First-principles data

Q: What does DFT (LDA) give for Al5P2As2Sb (I-4m2)?
A: The volume per atom is 23 Å³/atom.